Simulation summary

GGA-PBE predicts that ScZn2 (P6/mmm) has a volumetric mass density of 5.55 g/cm3, an energy above the convex hull of competing phases of -31 meV atom⁻¹, a cohesive energy of 2.49 eV per atom and a N(E$_{F}$) of 0.73 per eV per atom.

r²SCAN gives CaBaLi$_{2}$N$_{2}$ (P$\bar{4}$m2, tetragonal) a calculated lowest direct bandgap of 1.05 eV.

r²SCAN predicts that RbSrOsO4 (P4/nmm) has an energy of the lowest non-ferromagnetic order relative to the ferromagnetic state of -160 meV per magnetic atom.

r2SCAN+rVV10 gives calcite-type VBO$_{3}$ a calculated VBM–CBM gap of 0.34 eV.

r2SCAN+U gives β-VO$_{5}$P a bulk modulus B$_{0}$ of 51 GPa.

r2SCAN+U gives Fe$_{7}$Ca$_{2}$O$_{12}$ (C2/m, monoclinic) a volumetric mass density of 4.43 g/cm3 and an energy above the convex hull of competing phases of 79 meV atom⁻¹.

r²SCAN gives FeLi$_{3}$N$_{2}$ (Pm, monoclinic) a calculated lowest direct bandgap of 1.14 eV.

GGA-PBE gives KBa (Cmcm) an atomic volume of 69.1 A^3/atom.

GGA-PBE gives Zn$_{2}$SiS$_{4}$ (I$\bar{4}$, tetragonal) a calculated lowest direct bandgap of 2.68 eV.

r²SCAN gives GdCoC2 (Amm2) an E$_{f}$ of -0.33 eV per atom.

HSE gives CaSO$_{4}$ (I$\bar{4}$, tetragonal) a calculated VBM–CBM gap of 6.61 eV.

GGA-PBE gives Pd$_{2}$BiLiO$_{4}$ (P4/nmm, tetragonal) a volumetric mass density of 7.60 g/cm3, an energy above the convex hull of competing phases of -58 meV atom⁻¹ and a cohesive energy of 4.04 eV per atom.

HSE predicts that barite-type RbClO$_{4}$ has a net spin moment of 0.00 μB per atom.

r²SCAN gives LiSbSiO$_{5}$ (C2/c, monoclinic) an atomic volume of 11.6 A^3/atom.

r²SCAN predicts that B$_{4}$O$_{5}$F$_{2}$ (Cmc2$_{1}$, orthorhombic) has a net spin moment of 0.00 μB per atom.

r2SCAN+rVV10 predicts that ZrGeTe (P4/nmm, tetragonal) has a volumetric mass density of 7.07 g/cm3, an energy above the convex hull of competing phases of -59 meV atom⁻¹, a cohesive energy of 5.10 eV per atom and a N(E$_{F}$) of 0.18 per eV per atom. Experimentally, it has a density of 7.51 g/cm³ (tetragonal, directly measured, not X-ray).

r2SCAN+rVV10 predicts that LuCsS$_{2}$ (R$\bar{3}$m, rhombohedral) has a calculated VBM–CBM gap of 2.35 eV.

r²SCAN predicts that FeMn$_{3}$K$_{2}$As$_{4}$ (P4$_{2}$/mcm, tetragonal) has a net spin moment of 0.00 μB per atom.

r²SCAN gives InHg$_{3}$Cs$_{2}$ (R$\bar{3}$m, rhombohedral) an E$_{f}$ of -0.22 eV per atom.

r2SCAN+U gives VBrCl (I4$_{1}$md, tetragonal) an atomic volume of 24.5 A^3/atom.

r²SCAN predicts that InCdEuLi (F$\bar{4}$3m, cubic) has a volumetric mass density of 6.83 g/cm3, an energy above the convex hull of competing phases of 14 meV atom⁻¹, a cohesive energy of 2.22 eV per atom and a N(E$_{F}$) of 0.37 per eV per atom.

HSE predicts that ZrNF (Pmmn, orthorhombic) has a calculated lowest direct bandgap of 3.11 eV.

HSE gives FrCuF3 (C2/c) a largest local moment of 0.80 Bohr magnetons, a magnetic polarization J of 0.12 T and an energy of the lowest non-ferromagnetic order relative to the ferromagnetic state of 0.0 meV per magnetic atom.

GGA-PBE predicts that Au$_{4}$PtU (F$\bar{4}$3m, cubic) has a volumetric mass density of 17.54 g/cm3, an energy above the convex hull of competing phases of 221 meV atom⁻¹, a cohesive energy of 4.05 eV per atom and a N(E$_{F}$) of 2.10 per eV per atom.

r²SCAN predicts that CuTi$_{5}$P$_{2}$ (Cmcm, orthorhombic) has an E$_{f}$ of -0.83 eV per atom.

r2SCAN+rVV10 gives VMnTe$_{2}$ (R$\bar{3}$m, rhombohedral) an atomic volume of 23.7 A^3/atom.

HSE gives La$_{2}$Ca$_{2}$O$_{5}$ (Cmcm, orthorhombic) a calculated VBM–CBM gap of 4.15 eV.

r²SCAN predicts that ScCaRbF$_{6}$ (Ima2, orthorhombic) has a volumetric mass density of 2.68 g/cm3, an energy above the convex hull of competing phases of 56 meV atom⁻¹ and a cohesive energy of 5.31 eV per atom.

r²SCAN gives wurtzite LiF (P63mc) a volumetric mass density of 2.19 g/cm3 and a cohesive energy of 4.37 eV per atom. In experiments on LiF (Fm-3m), the density is 2.64 g/cm³ (single crystal, 295.4 K). In experiments on LiF (NaCl type, Fm-3m), the cohesive energy is 4.42 eV per atom.

r2SCAN+U predicts that Fe$_{2}$AcKO$_{6}$ (Fm$\bar{3}$m, cubic) has a largest local moment of 3.52 Bohr magnetons, a magnetic polarization J of 0.80 T, an abs((N_↑ − N_↓)/(N_↑ + N_↓)) at E$_{F}$ of 63 % and an energy of the lowest non-ferromagnetic order relative to the ferromagnetic state of 29 meV per magnetic atom.

GGA-PBE predicts that TlAgGd (P6$_{3}$/mmc, hexagonal) has a largest local moment of 7.09 Bohr magnetons, a magnetic polarization J of 1.14 T, an abs((N_↑ − N_↓)/(N_↑ + N_↓)) at E$_{F}$ of 8 % and an energy of the lowest non-ferromagnetic order relative to the ferromagnetic state of 4 meV per magnetic atom.

r²SCAN predicts that Mn$_{3}$KAsTe$_{2}$ (C2/m, monoclinic) has an atomic volume of 29.3 A^3/atom.